First-principles data

An interstitial H atom (Hᵢ) in ordered Hg₀.₇₅Cd₀.₂₅S (space group I4̄2m) was studied in DD-RSH-CAM, where its trap level E_t − E_v (1+/0) equals 0.99 eV and its trap depth E_c − E_t (1+/0) equals 0.00 eV.
Se-site As (As_Se) in TiCu₂Se₃ (space group C2/m) (site 4i at 0.24 0 0.21) was studied in r2SCAN with HSE06 band edges, where its number of unpaired electrons in the 0 charge state equals 1 and its number of unpaired electrons in the -1 charge state equals 0.00.